Calculated properties

## cubic CaIn₅O₈ (F4̄3m, cubic)
r2SCAN, with independent particles results
film k at 248 nm: 0.30
film refractive index at 248 nm: 2.21

## VCoSb (F-43m)
r2SCAN+DMFT at 600 K with a fixed double counting results
change in resistivity ρ on lowering the assumed scattering rate from Γ to Γ/10: 32 %
paramagnetic PF (DMFT, 600 K): 11.3 μW/(cm K²)
paramagnetic-state electron thermal conductivity at 600 K from dynamical mean-field theory: 4.8 W/m-K

## hexagonal Er₃Ni₂Ga₄ (P6̄, hexagonal)
isotropic Eliashberg theory in PBEsol results
superconducting transition temperature from isotropic Eliashberg theory: 0.1 K

## orthorhombic Ba₂ZnSb₂ (Ibam, orthorhombic)
perturbation theory (r2SCAN) results
high-frequency dielectric constant used as input to AMSET: 10.2

## tetragonal Mg₂GeO₄ (P4₁22, tetragonal), spin-unpolarized
r2SCAN results
calculated smallest direct band-gap energy Eg,dir: 4.60 eV
measured: Mg2GeO4 (spinel, Fd-3m): optical gap 5.1 eV (film, spectroscopic ellipsometry)

## monoclinic Mg₂ZnTe₃ (Cc, monoclinic)
HSEsol results
remark: without LO-TO splitting
highest optical phonon frequency at Γ: 270 cm⁻¹

## trigonal Ca₉Bi₃N₂ (P3̄m1, trigonal), (0001) surface
r2SCAN results
surface energy per unit area: 0.63 J m⁻²

## monoclinic Hf₂Ni₂Si₃ (C2/m, monoclinic), (201) surface, spin-unpolarized
r2SCAN results
electron work function: 4.52 eV

## B2 RuGa (Pm3̄m, cubic)
isotropic Eliashberg theory in r2SCAN results
isotropic Eliashberg Tc (r2SCAN, SOC-corrected where applicable): 1.1 K

## MgCdTeSe (R3m)
r2SCAN+rVV10 results
calculated band-gap energy: 1.50 eV

## orthorhombic Cd₂ZnSe₂S (Imm2, orthorhombic)
r2SCAN results
average volume per atom: 25.4 Å3/atom

## tetragonal Cu₂InAlS₄ (I4̄2m, tetragonal)
r2SCAN results
mass density: 4.19 g/cc
energy above the convex hull of competing phases: 4 meV atom⁻¹
cohesive energy of the solid: 4.00 eV atom⁻¹

## Rb3Ga2As2 (R-3m), (0001) surface
r2SCAN+rVV10 results
surface energy per unit area: 0.13 J m⁻²

## rhombohedral AlSiS (R3̄m, rhombohedral)
perturbation theory (r2SCAN) results
high-frequency dielectric constant used as input to AMSET: 6.6

## trigonal Sc₃Ir₂ (P3̄m1, trigonal)
r2SCAN results
average volume per atom: 19.5 Å3/atom

## TlSc3N2 (P63/mmc), temperature: 300, mass of: Tl, mass: 27.0
Boltzmann equation in the hybrid HSE06, with Tl's mass set to 27 results
remark: without scattering by electrons; metallic, and in good metals electrons carry most of the heat; the lattice part leaves out scattering by electrons, so may be too high
HSE06 phonon thermal conductivity in the b direction at 300 K from Boltzmann transport theory with one element's mass artificially altered: 27.78 W/m-K
c-axis κL at 300 K (HSE06, phonon BTE, one element's mass modified): 10.11 W/m-K